First-principles data

the gas-phase reaction cyclo[C(CH2CH3)(SiCl3)CHCHCHCH] → cyclo[C(CHCH3)CHCHCHCH] + SiHCl3 by ωB97M(2)//PBE0-D3(BJ) (remark: the same calculation in ωB97M-V missed its lab check on main-group barriers) => activation enthalpy at 298 K (one step) 318.6 kJ/mol
gas-phase reaction Si(NMe2)3(StBu) → Si(NMe2)3(SH) + Me2C=CH2 by r2SCAN-D4//PBE0-D3(BJ) (remark: not checked against measurements) => activation enthalpy at 298 K (one step) 189.2 kJ/mol
the gas-phase reaction GeH3(OEt) → GeH2 + EtOH by ωB97M-V//PBE0-D3(BJ) (remark: not checked against measurements) => activation enthalpy at 298 K (one step) 233.5 kJ/mol, Gibbs energy of activation at 298 K and 1 bar (one step) 232 kJ/mol, Gibbs energy of activation at 500 K and 1 bar (one step) 231 kJ/mol, Gibbs energy of activation at 700 K and 1 bar (one step) 230 kJ/mol
gas-phase reaction SiH2(NMe2)2 → Si(NMe2)2 + H2 by r2SCAN-D4//PBE0-D3(BJ) (remark: the same calculation in ωB97M-V missed its lab check) => activation enthalpy at 298 K (one step) 285.7 kJ/mol
gas-phase reaction HfCp2Cl2 + Si(OH)(NH2)3 → Hf(OSi(NH2)3)Cp2Cl + HCl, second reactant: a molecular model of a silanol on nitride; surface modeled: silicon nitride by r2SCAN-D4//ωB97X-D3(BJ) (remark: not checked against measurements; the saddle lies below the separated products) => activation enthalpy at 298 K (from separated reactants, singlet path) -7.6 kJ/mol
gas-phase reaction InH3 + H2S → InH2(SH) + H2 by r2SCAN-D4//PBE0-D3(BJ) (remark: not checked against measurements; the barrier from the reactants' complex may be much higher) => activation enthalpy at 298 K (one step, from separated reactants) 6.6 kJ/mol
gas-phase reaction between SiBr₄ and atomic H yielding SiBr₃ and HBr by abstraction by r2SCAN-D4//ωB97X-D3(BJ) (remark: the same calculation in ωB97M-V missed its lab check on activation energies) => activation enthalpy at 298 K (from separated reactants, doublet path) 12.7 kJ/mol
formation of SiHCl₂ and CHF₃ from SiH₂Cl₂ and CF₃ via gas-phase abstraction by PBE0-D3(BJ)//ωB97X-D3(BJ) (remark: the same calculation in ωB97M-V missed its lab check on activation energies) => activation enthalpy at 298 K (from separated reactants, doublet path) 7.6 kJ/mol
gas-phase reaction SiCl3(CH2CH2CH3) + Si(NH2)4 → SiCl2(NH2)(CH2CH2CH3) + SiCl(NH2)3, second reactant: a molecular model of an amino group; surface modeled: silicon nitride by PBE0-D3(BJ)//ωB97X-D3(BJ) (remark: not checked against measurements; part of the path wasn't followed, so the barrier may be higher) => activation enthalpy at 298 K (from separated reactants, singlet path) 62.5 kJ/mol
the gas-phase ligand exchange MoH2Cp2 + AlH3 → MoH3Cp + AlH2Cp by ωB97M-V//ωB97X-D3(BJ) (remark: not checked against measurements; the saddle lies below the separated products) => activation enthalpy at 298 K (from separated reactants, triplet path) 85.4 kJ/mol
gas-phase reaction Al(N(CH3)2)2(MeCp) → AlH(N(CH3)2)(MeCp) + CH3NCH2 by rev-vdW-DF2//PBE0-D3(BJ) (remark: the same calculation in ωB97M-V missed its lab check on main-group barriers) => activation enthalpy at 298 K (one step) 148.1 kJ/mol
the gas-phase oxidative addition Ru(chd)(CO)2 + SiH2Cl2 → Ru(SiH2Cl)(chd)Cl(CO)2, chd: 1,3-cyclohexadiene by r2SCAN-D4//ωB97X-D3(BJ) (remark: the same calculation in ωB97M-V missed its lab check on activation energies; part of the path wasn't followed, so the barrier may be higher) => activation enthalpy at 298 K (from separated reactants, singlet path) -13.8 kJ/mol
oxidative addition PtCl₂(CO)₂(g) + SiH₂Cl₂(g) → PtH(SiHCl₂)Cl₂(CO)₂(g) by CCSD(T)//ωB97X-D3(BJ) (remark: the same calculation in ωB97M-V missed its lab check on activation energies; its basis overbinds saddles with such heavy atoms, so the barrier is probably too low) => activation enthalpy at 298 K (from separated reactants, singlet path) 94.8 kJ/mol
gas-phase reaction WCp2H2 + H2O → WCp2H(OH) + H2 by r2SCAN-D4//PBE0-D3(BJ) (remark: not checked against measurements; the barrier from the reactants' complex may be much higher) => activation enthalpy at 298 K (one step, from separated reactants) 183.3 kJ/mol
gas-phase reaction Zr(OMe)3(OtBu) → Zr(OH)(OMe)3 + Me2C=CH2 by CCSD(T)//PBE0-D3(BJ) (remark: not checked against measurements) => activation enthalpy at 298 K (one step) 261.9 kJ/mol
the gas-phase reaction Ru(EtCp)Me(CO)2 + SiH4 → Ru(EtCp)H(CO)2 + SiH3Me by ωB97M(2)//PBE0-D3(BJ) (remark: not checked against measurements; oxidative addition wasn't searched) => activation enthalpy at 298 K (one step, from separated reactants) 229.7 kJ/mol